Calculated properties

The (101) surface of tetragonal indium monotelluride (InTe) [#140] (8.1 Å film) was studied in PBEsol, where its CBM depth below vacuum equals 4.07 eV.